First-principles data

1. Si dangling bond back-bonded to three O atoms near the interface of SiO₂ on the polar (0001) and (000-1) faces of 4H-SiC, 4.6 Å into the amorphous SiO2 from interface 1, the Si face, (0001), of 4H-SiC against SiO2, total charge 0, reaction: Si• + H2O → Si-OH + H: HISS (remark: one path at one site in one model; not checked against measurements) energy change of the reaction (products minus reactants) -0.60 eV
2. O-vacancy defect near the interface of an amorphous SiO₂ film on amorphous InGaZnO₄ (model #2), 0.5 Å into the amorphous InGaZnO4 from interface 2, total charge +2, reaction: H in the O vacancy + H on a nearby anion → the vacancy + H2: hybrid DFT (HSE06) (remark: one path at one site in one model; an end point may not be fully relaxed; the path dips below its end; not checked against measurements) energy change of the reaction (products minus reactants) 0.04 eV